Computed values

crystal & space group & theory & remark & E$_{f}$ [eV/atom] \\
\hline
Pt$_{5}$SnSb (platinum tin antimonide) & P4/mmm, tetragonal & HSE06 & doubtful: it includes the strain energy of another functional's geometry & -0.50 \\